First-principles data

formula, space group, case, theory, shortest Sc–N bond length at peak stress among bonds present in the unstrained crystal [angstrom], maximum Sc–N bond length at peak stress (bonds as defined in the unstrained crystal) [angstrom], shortest Al–N bond length at peak stress among bonds present in the unstrained crystal [angstrom], maximum Al–N bond length at peak stress (bonds as defined in the unstrained crystal) [angstrom]
aluminum nitride (AlN), "P63mc, #186", "ordered alloy formed by replacing 1 out of every 2 Al atoms with Sc, wurtzite-type, uncharged AlScN2 cell in space group P3m1 with full (0001) monolayers of Sc, [0001] tensile loading with all other stresses relaxed to zero", r²SCAN, 2.04, 2.61, 1.94, 2.14